CdZn2STe2 (space group I-4m2), +3% uniaxial strain along [001] by DFT (PBEsol) → energy difference ΔE with respect to the unstrained lattice 2.845 meV atom⁻¹, axial stress under uniaxial loading (tensile positive) 1.187 GPa